{"formula": "RuCo2PtAl4", "case": "thin film exposing the (11-20) face, t_film ≈ 8 Å, surface ∥ parent {110}_cubic, outermost Al → Ge", "xc": "DFT-HSE06", "computed band gap [eV]": 0.00}
{"formula": "ordered ZnSnAs1.5Sb0.5", "sg": "P1", "xc": "B1WC", "computed band gap [eV]": 0.51}